First-principles data

Task: estimate the rev-vdW-DF2 result for solid Re(C8H7)(CO)3 (C8H7 has SMILES C1=Cc2ccc[c-]2C1) (molecular crystal, space group P-1, 2 formula units per primitive cell).
Answer: volumetric mass density 2.507 g/cm^3 and lowest optical phonon frequency ω_opt(Γ) 25 cm-1

Q: What does DFT (PBEsol) give for randomly placed P atoms on Al sites in Al3Sc (Pm-3m) (12.0 per 100 lattice sites, or 16% of the Al sites)?
A: The mass per unit volume is 3.18 g/cm^3 and the relative volume difference from the pristine crystal with the same number of sites (uncertain by 0.5 percentage points or more) is -1.5 %.